Simulation summary

[PBEsol] Co2NiSi6 (P-3m1), Ni_Si^0 defect (next to 1 Co and 3 Ni), 36-atom cell, chemical potentials of the pure elements: defect formation enthalpy ΔHf = 1.1 eV
[PBE] HfZrTi2W8 (P3m1), V_Ti^0 defect (next to 1 Hf, 3 Ti and 12 W), 36-atom cell, chemical potentials of the pure elements: defect formation enthalpy ΔHf = 5.6 eV
[LDA] CuAl7 (P2/m), V_Al^0 defect (site 1 of 5), 32-atom host supercell, Cu-rich regime (remark: doubtful: it includes the strain energy of another functional's geometry): defect formation enthalpy ΔHf = 0.7 eV
[MACE-MPA-0 (machine-learned potential)] ZrTiSn2S8 (C2/m), Sn_i^0 defect, 24-atom cell, chemical potentials of the pure elements: defect formation enthalpy ΔHf = -0.5 eV
[PBEsol+D3] GeSiO4 (Cmmm), V_Ge^0 defect, biaxial ε∥ = +2% on (001) ≡ {001}_tet, 24 atoms/cell, μi from the pure elements (remark: doubtful: it includes the strain energy of another functional's geometry): defect formation enthalpy ΔHf = 10.3 eV
[PW91] Pt4Ge3Si3 (P-6m2), V_Ge^0 defect (6-fold site), 30-atom cell, chemical potentials of the pure elements (remark: doubtful: it includes the strain energy of another functional's geometry): defect formation enthalpy ΔHf = 1.2 eV
[PBE] wurtzite zinc sulfide (P6_3mc), Li_i^0 defect, 36-atom host supercell, S-rich regime: defect formation enthalpy ΔHf = 1.0 eV
[PBEsol] Sn5GeSi4 (Cm), V_Si^0 defect (next to 3 Ge and 1 Sn), 30-atom cell, chemical potentials of the pure elements: defect formation enthalpy ΔHf = -0.6 eV